Computed values

Within r2SCAN + transition-state theory with r2SCAN vibrations, Al3Li in Pm-3m (0.2 at.% excess Li) (remark: this method missed its lab check on diffusion in compounds; a lower path may exist) is found to have a -d ln D/d(1/k_BT) at 300 °C, D being the net-transport (not tracer) diffusivity of Li of 1.82 eV, a log10 D_Li (cm²/s) at 100 °C, net transport, not tracer of -24.6, a log10 D_Li (cm²/s) at 300 °C, net transport, not tracer of -16.9, a log10 D_Li (cm²/s) at 400 °C, net transport, not tracer of -14.5, a frequency factor D_0 for net Li transport (not the tracer value) of 0.1 cm²/s and an activation volume describing the pressure dependence of the net-transport, non-tracer diffusivity of Li of 0.99 atomic volumes.